Simulation summary

amorphous SiO2 sandwiched between Ru(0001) electrodes with 1.1 additional O atoms/nm², O atom (bonded to 1 Nb at 1.98 Å and 3 Ru at 2.14 to 2.20 Å; bonded to the added Nb; 1.5 Å outside the electrode's outer plane) at Nb on Si's site (2.5 Å into the amorphous SiO2 from the electrode's outer plane) in a stack
functional: r2SCAN ΔSCF
remark: atoms' shifts narrowly missed their lab check; one small model of the interface; the shift's zero is unsure by a few tenths of an eV
core-level O 1s binding-energy shift (relative to the mean line 3 to 5.5 Å from the metal in the amorphous SiO2 without the defect): -1.84 eV

Mo(110) with half a monolayer of O adsorbed at three-fold hollows in a (2×1) pattern, O atom (in C12H10Co2O6; bonded to C, and to 2 Mo of the surface) of reacted dicobalt hexacarbonyl tert-butylacetylene (rearranged), coverage 0.55 per nm²
functional: RPBE ΔSCF on r2SCAN+rVV10 geometries
remark: not checked against measurements; other products may be lower
core-level O 1s binding-energy shift (relative to O bonded to C in gaseous CCTBA, after adding the adsorbate-free surface's work function): -2.88 eV

gaseous nitric acid (HNO3), O atom (bonded to N; one of 2 alike), isolated molecule
functional: CCSD(T) with a fixed core hole on r2SCAN+rVV10 geometries
core-level O 1s binding-energy shift (relative to O bonded to 2 H in gaseous H2O): 0.63 eV

a-In–Ga–Zn–O with cation ratio In:Ga:Zn = 1:4:1, O atom (neighbours Ga at 1.82 Å (which has 4 O), Ga at 1.87 Å (4 O), Ga at 2.19 Å (5 O); 2.62 Å from the defect) at an O vacancy (charge +2; the missing O was bonded to 2 Ga and 1 Zn; nearest metals Ga at 1.6 Å, Ga at 2.4 Å, Zn at 2.7 Å, Ga at 3.0 Å and Ga at 3.5 Å)
functional: HSE06 ΔSCF on r2SCAN geometries
remark: not checked against measurements; a learned potential made the glass; includes a lasting rearrangement of the glass; without the cell's charged background, about 0.2 eV higher per unit of positive charge
core-level O 1s binding-energy shift (relative to its element's mean in the defect-free film): 0.65 eV

rhombohedral LaAlO3 (space group R-3c), F on O's site next to a vacancy of Al, charge -2, atom: O with 1 Al at 1.81 Å and 4 La at 2.39 to 2.75 Å, 2.1 Å from the defect
functional: r2SCAN ΔSCF
remark: such values missed their lab check
core-level O 1s binding-energy shift (relative to the perfect crystal): -1.10 eV
initial-state part of the O 1s shift (relative to the perfect crystal): -0.92 eV
final-state (screening) part of the O 1s shift (relative to the perfect crystal): -0.18 eV

Al2O3 on cation-terminated In0.5Ga0.5As(001), O atom (bonded to 2 Al at 1.71 to 2.11 Å and 1 Ga at 1.88 Å; 1.4 Å from the defect's centre; 0.8 Å into the amorphous Al2O3 from the interface) at an O vacancy (charge 0; at the interface) in a stack
functional: r2SCAN ΔSCF on HSE06 geometries
remark: atoms' shifts narrowly missed their lab check; one small model of the interface; the alloy is an ordered stand-in; includes a wider rearrangement of the stack; its carriers may lie in a trap of the stack's own; atoms move off their sites
core-level O 1s binding-energy shift (relative to the same atom without the defect): 0.11 eV

amorphous HfO2 surface with F at an areal density of 6.7 atoms/nm², O atom (bonded to Mo, and to Hf of the surface; one of 2 alike) of intact adsorbed MoO2Cl2, coverage 0.84 per nm²
functional: r2SCAN ΔSCF on r2SCAN+rVV10 geometries
remark: not checked against measurements; one small patch, and a learned potential made the glass; the surface is metastable, as it has a lower form; at best metastable, as a reacted form is lower; less sure, as electrons probably drifted into a level that the hole pulls down
core-level O 1s binding-energy shift (relative to O bonded to Mo in gaseous MoO2Cl2): -0.23 eV
final-state (screening) part of the O 1s shift (relative to O bonded to Mo in gaseous MoO2Cl2): -1.45 eV

amorphous In-Ga mixed oxide with a molar In-to-Ga ratio of 2:1, O atom (neighbours In at 2.00 Å (which has 5 O), In at 2.09 Å (5 O), In at 2.13 Å (6 O)), defect-free, quenched sample 7
functional: r2SCAN ΔSCF
remark: not checked against measurements; a learned potential made the glass
core-level O 1s binding-energy shift (relative to its element's mean in the defect-free film): -0.54 eV

amorphous In3GaZn2O8 with an amorphous HfO2 overlayer, O atom (bonded to 1 H at 0.97 Å and 2 Hf at 2.10 to 2.29 Å; bonded to the added H; 1.4 Å into the amorphous HfO2 from the interface) at an O vacancy with added 2 H (charge +4; 0.7 Å into the amorphous HfO2 from the interface) in a stack
functional: HSE06 ΔSCF
remark: atoms' shifts narrowly missed their lab check; one small model of the interface; includes a wider rearrangement of the stack; the passivant doesn't stay bonded at the defect
core-level O 1s binding-energy shift (relative to the mean line inside the amorphous HfO2 without the defect): 1.98 eV

amorphous In-Ga mixed oxide with a molar In-to-Ga ratio of 3:1, O atom (of a hydroxyl; neighbours In at 2.14 Å (which has 6 O), In at 2.16 Å (5 O); H at 0.991 Å; 0.99 Å from the defect) at interstitial H (charge -1; as a hydroxyl; nearest metals Ga at 2.4 Å, In at 2.4 Å, In at 2.5 Å, In at 2.7 Å and In at 3.5 Å)
functional: HSE06 ΔSCF on r2SCAN geometries
remark: a learned potential made the glass; metals trap two of the electrons, and in HSE06 such forms are almost never as stable as charge +1; includes a lasting rearrangement of the glass; without the cell's charged background, about 0.2 eV higher per unit of positive charge
core-level O 1s binding-energy shift (relative to its element's mean in the defect-free film): 1.07 eV

amorphous In-Ga-Zn oxide (In:Ga:Zn = 5:1:6), O atom (neighbours Ga at 1.90 Å (which has 4 O), Zn at 2.01 Å (4 O), In at 2.08 Å (5 O), Zn at 2.18 Å (5 O)), defect-free, quenched sample 5
functional: r2SCAN ΔSCF
remark: not checked against measurements; a learned potential made the glass
core-level O 1s binding-energy shift (relative to its element's mean in the defect-free film): 0.62 eV

amorphous In-Ga mixed oxide with a molar In-to-Ga ratio of 1:5, O atom (neighbours Ga at 1.89 Å (which has 5 O), Ga at 1.95 Å (6 O), Ga at 2.02 Å (5 O)), defect-free, quenched sample 8
functional: HSE06 ΔSCF on r2SCAN geometries
remark: not checked against measurements; a learned potential made the glass
core-level O 1s binding-energy shift (relative to its element's mean in the defect-free film): -0.33 eV

amorphous SiO2 with an amorphous Al2O3 overlayer, O atom (bonded to 4 Al at 1.82 to 2.04 Å; 4.3 Å from the defect's centre; 5.4 Å into the amorphous Al2O3 from the interface) at an O vacancy (charge +2; 3.7 Å into the amorphous Al2O3 from the interface) in a stack
functional: r2SCAN ΔSCF on HSE06 geometries
remark: atoms' shifts narrowly missed their lab check; one small model of the interface; includes a wider rearrangement of the stack
core-level O 1s binding-energy shift (relative to the mean line inside the amorphous Al2O3 without the defect): 1.22 eV

hydroxylated anatase TiO2(001) surface (4.7 terminal OH/nm²), O atom (in ClHOTi; bonded to H and Ti; accepting an H bond from O, donating an H bond to O) of the adsorbed product of the step (O)2TiCl2* + H2O → (O)2TiCl(OH)* + HCl (earlier: TiCl4 binds at O-H and loses Cl as HCl, then the grafted group loses Cl as HCl to another O-H), coverage 0.78 per nm²
functional: r2SCAN ΔSCF on r2SCAN+rVV10 geometries
remark: not checked against measurements; the real surface's full reconstruction is left out; the product may have lower forms
core-level O 1s binding-energy shift (relative to O bonded to 2 H in gaseous H2O): -3.05 eV
initial-state part of the O 1s shift (relative to O bonded to 2 H in gaseous H2O): 0.58 eV
final-state (screening) part of the O 1s shift (relative to O bonded to 2 H in gaseous H2O): -3.63 eV

amorphous Ga-Zn mixed oxide with a molar Ga-to-Zn ratio of 1:1, O atom (neighbours Ga at 1.81 Å (which has 4 O), Zn at 1.90 Å (4 O), Zn at 1.99 Å (4 O)), defect-free, quenched sample 6
functional: LAK ΔSCF on r2SCAN geometries
remark: not checked against measurements; a learned potential made the glass
core-level O 1s binding-energy shift (relative to its element's mean in the defect-free film): -0.12 eV

bixbyite indium oxide, (Si(In) + Ga(In)) complex, charge +1, on the In site with 6 O at 2.13 to 2.23 Å, atom: O with 1 Si at 1.69 Å and 3 In at 2.37 to 2.50 Å, 1.7 Å from the defect
functional: r2SCAN ΔSCF
remark: such values missed their lab check
core-level O 1s binding-energy shift (relative to the perfect crystal): 0.82 eV
initial-state part of the O 1s shift (relative to the perfect crystal): 0.48 eV
final-state (screening) part of the O 1s shift (relative to the perfect crystal): 0.34 eV

amorphous Al2O3 with an amorphous ZrO2 overlayer, O atom (bonded to 1 Al at 1.82 Å and 2 Zr at 2.08 to 2.13 Å; 2.5 Å from the defect's centre; at the interface) at an O vacancy (charge 0; 1.8 Å into the amorphous ZrO2 from the interface) in a stack
functional: HSE06 ΔSCF
remark: atoms' shifts narrowly missed their lab check; one small model of the interface
core-level O 1s binding-energy shift (relative to the mean line inside the amorphous ZrO2 without the defect): 0.25 eV

baddeleyite (zirconia), (Sc(Zr) + F(O)) complex, charge 0, on the O site with 3 Zr at 2.05 to 2.16 Å, atom: O with 3 Zr at 2.13 to 2.25 Å and 1 Sc at 2.18 Å, 2.2 Å from the defect
functional: PBEsol ΔSCF on r2SCAN geometries
remark: such values missed their lab check
core-level O 1s binding-energy shift (relative to the same site in the perfect crystal): -0.23 eV
core-level O 1s binding-energy shift (relative to the mean over O's sites in the perfect crystal): -0.01 eV

amorphous In-Zn oxide (In:Zn = 1:3), hydroxyl's O at interstitial H (charge +1)
functional: r2SCAN ΔSCF
remark: a learned potential made the glass; without the cell's charged background, about 0.2 eV higher per unit of positive charge; some sites include a lasting rearrangement of the glass
core-level O 1s binding-energy shift (relative to its element's mean in the defect-free film, mean over the 12 sites where it's bonded to 3 Zn): 1.48 eV

a-In–Ga–Zn–O with cation ratio In:Ga:Zn = 4:1:1, O atom (neighbours Ga at 1.93 Å (which has 4 O), Ga at 2.08 Å (4 O), In at 2.13 Å (6 O), In at 2.21 Å (6 O); 2.58 Å from the defect) at interstitial H (charge -1; as H on metal; nearest metals Ga at 1.6 Å, In at 2.8 Å, In at 3.1 Å, In at 3.3 Å and Ga at 3.3 Å)
functional: HSE06 ΔSCF on r2SCAN geometries
remark: not checked against measurements; a learned potential made the glass; usually not the lowest form at this charge; without the cell's charged background, about 0.2 eV higher per unit of positive charge
core-level O 1s binding-energy shift (relative to its element's mean in the defect-free film): -0.11 eV

amorphous In-Ga mixed oxide with a molar In-to-Ga ratio of 1:1, O atom (neighbours Ga at 1.87 Å (which has 5 O), In at 2.09 Å (5 O), In at 2.12 Å (5 O); 2.28 Å from the defect) at an O vacancy (charge +2; the missing O was bonded to 2 In and 2 Ga; nearest metals Ga at 2.0 Å, Ga at 2.1 Å, In at 2.4 Å, In at 2.5 Å and Ga at 3.2 Å)
functional: r2SCAN ΔSCF
remark: not checked against measurements; a learned potential made the glass; without the cell's charged background, about 0.2 eV higher per unit of positive charge
core-level O 1s binding-energy shift (relative to its element's mean in the defect-free film): -0.16 eV

a-In–Ga–Zn–O with cation ratio In:Ga:Zn = 2:1:3, O atom (neighbours Zn at 2.07 Å (which has 4 O), In at 2.12 Å (6 O), In at 2.12 Å (6 O), Zn at 2.18 Å (4 O), Zn at 2.40 Å (5 O); 2.4 Å from the defect) at an O vacancy with one H 2.6 Å away (charge -1; as H on metal; the missing O was bonded to 3 In and 1 Zn; the metals nearest to the vacant site are In at 1.8 Å, Zn at 2.3 Å, In at 2.3 Å, In at 2.6 Å and Zn at 2.8 Å)
functional: HSE06 ΔSCF on r2SCAN geometries
remark: not checked against measurements; a learned potential made the glass; it may ionize in a larger cell; metals trap two of the electrons, and in HSE06 such forms are almost never as stable as charge +1; without the cell's charged background, about 0.2 eV higher per unit of positive charge
core-level O 1s binding-energy shift (relative to its element's mean in the defect-free film): -0.58 eV

bare bixbyite Y2O3(111), O atom (in CHO2; bonded to C, and to 2 Y of the surface) of reacted HCOOH (split into CHO2 (on Y) and H (on O)), coverage 0.52 per nm²
functional: PBEsol ΔSCF on r2SCAN+rVV10 geometries
remark: not checked against measurements; other products may be lower
core-level O 1s binding-energy shift (relative to O bonded to C in gaseous HCOOH): -1.88 eV

glassy InGaZnO4, O atom (neighbours Ga at 1.85 Å (which has 4 O), Zn at 1.99 Å (4 O), Zn at 2.00 Å (4 O), In at 2.44 Å (5 O); 1.94 Å from the defect) at an O vacancy (charge +2; the missing O was bonded to 1 In and 2 Zn; nearest metals Zn at 2.0 Å, In at 2.2 Å, Zn at 2.4 Å, Ga at 2.7 Å and Ga at 2.7 Å)
functional: r2SCAN ΔSCF
remark: not checked against measurements; a learned potential made the glass; without the cell's charged background, about 0.2 eV higher per unit of positive charge
core-level O 1s binding-energy shift (relative to its element's mean in the defect-free film): 0.60 eV

amorphous InGa3Zn2O8 with an amorphous Al2O3 overlayer, O atom (bonded to 1 Al at 1.78 Å, 1 Ga at 1.87 Å and 1 In at 2.35 Å; bonded to the added Al; 3.9 Å into the amorphous InGa3Zn2O8 from the interface) at Al on Ga's site (charge 0; 2.1 Å into the amorphous InGa3Zn2O8 from the interface) in a stack
functional: HSE06 ΔSCF
remark: atoms' shifts narrowly missed their lab check; one small model of the interface
core-level O 1s binding-energy shift (relative to the same atom without the defect): -0.08 eV

W(110) (clean surface), O atom (in C5H7CuO2; bonded to C and Cu, and to W of the surface) of the adsorbed product of the step Cu(acac)2 → Cu(acac)* + acac*, coverage 0.88 per nm²
functional: RPBE ΔSCF on r2SCAN+rVV10 geometries
remark: not checked against measurements; the product may have lower forms
core-level O 1s binding-energy shift (relative to O bonded to 2 H in gaseous H2O, after adding the adsorbate-free surface's work function): -4.38 eV

Al(111) (clean surface), O atom (bonded to 3 Al of the surface) of reacted RuO4 (split into O3Ru (on Al) and O (on Al)), coverage 0.91 per nm²
functional: r2SCAN ΔSCF on r2SCAN+rVV10 geometries
remark: not checked against measurements; other products may be lower
core-level O 1s binding-energy shift (relative to O bonded to Ru in gaseous RuO4, after adding the adsorbate-free surface's work function): -4.14 eV
initial-state part of the O 1s shift (relative to O bonded to Ru in gaseous RuO4, after adding the adsorbate-free surface's work function): -2.12 eV
final-state (screening) part of the O 1s shift (relative to O bonded to Ru in gaseous RuO4, after adding the adsorbate-free surface's work function): -2.02 eV

amorphous ZrO2 sandwiched between TiN(001) electrodes with 5.2 additional O atoms/nm², O atom (bonded to 3 Zr at 2.07 to 2.23 Å; 0.6 Å from the defect's centre; 4.5 Å into the amorphous ZrO2 from the electrode's outer plane) at an O vacancy (3.9 Å into the amorphous ZrO2 from the electrode's outer plane) in a stack
functional: LAK ΔSCF on r2SCAN geometries
remark: atoms' shifts narrowly missed their lab check; one small model of the interface; includes a wider rearrangement of the stack; atoms move off their sites; the defect has rebonded away from its first site; the shift's zero is unsure by a few tenths of an eV
core-level O 1s binding-energy shift (relative to the mean line 3 to 5.5 Å from the metal in the amorphous ZrO2 without the defect): 0.39 eV

hafnium silicate (space group I4_1/amd, No. 141), (V(O) + B(Si)) complex, charge +1, atom: O with 1 B at 1.38 Å and 2 Hf at 2.21 to 2.40 Å, 1.4 Å from the defect
functional: HSE06 ΔSCF on r2SCAN geometries
remark: such values missed their lab check
core-level O 1s binding-energy shift (relative to the perfect crystal): 0.40 eV

nitrided SiO2 on the polar faces of 4H-SiC, O atom (bonded to 2 Si at 1.63 to 1.64 Å with an angle of 119°; 3.6 Å from the defect's centre; 0.9 Å into the amorphous SiO2 from the interface at the Si face (0001) of 4H-SiC) at interstitial H (charge -1; 3.1 Å into the amorphous SiO2 from the interface at the Si face (0001) of 4H-SiC) in a stack
functional: r2SCAN ΔSCF on HSE06 geometries
remark: atoms' shifts narrowly missed their lab check; one small model of the interface
core-level O 1s binding-energy shift (relative to the mean line inside the amorphous SiO2 without the defect): -1.31 eV

SiO2 on strained Si0.75Ge0.25(110) lattice-matched in plane to Si, O atom (bonded to 2 Si at 1.61 to 1.62 Å with an angle of 131°; 2.6 Å from the defect's centre; 5.3 Å into the amorphous SiO2 from the interface) at an O dangling bond (backed by one Si) with F in place of the O (charge 0; 5.8 Å into the amorphous SiO2 from the interface) in a stack
functional: HSE06 ΔSCF
remark: atoms' shifts narrowly missed their lab check; one small model of the interface
core-level O 1s binding-energy shift (relative to the mean line inside the amorphous SiO2 without the defect): 0.11 eV

amorphous In-Ga oxide (In:Ga = 1:2), O atom (neighbours Ga at 1.79 Å (which has 4 O), Ga at 1.97 Å (5 O), In at 2.11 Å (6 O)), defect-free, quenched sample 7
functional: LAK ΔSCF on r2SCAN geometries
remark: not checked against measurements; a learned potential made the glass
core-level O 1s binding-energy shift (relative to its element's mean in the defect-free film): -0.68 eV